First-principles data

Crystal; Symmetry; System; Functional; Result
AlTiZr2; I4/mmm; using the ScZr2Al cell parameters; TM; "electronic density of states near the Fermi level (within about 0.2 eV) 1.010 states/eV per atom; mean magnitude of the group velocity on the Fermi surface 2.708 10⁵ m/s"
ordered Al0.5Ga0.5PO4; C2; -; r2SCAN+D3(BJ)-ATM; cell volume per atom 13.7 Å3/atom